Simulation summary

HISS run on O-site N dopant in low-density a-InGaZnO4 (4.75 g/cc), original O-site coordination: 1 Ga + 2 Zn at 1.80, 1.91 and 2.10 Å, respectively (remark: a learned potential made the glass; not checked against measurements, and a related check on crystals missed; a single hole may be bound too weakly; one site in one model) finished: effective electron correlation energy (U) = 1.21 eV